Calculated properties

SrCo2SiGe (space group I4mm), on the lattice of SrRh2SiGe / DFT-LDA / DOS near E_F (about ±0.2 eV): 0.724 states/eV per atom / spin polarization near the Fermi level: 21.70 % / largest local magnetic moment (spin contribution): 0.277 μ_B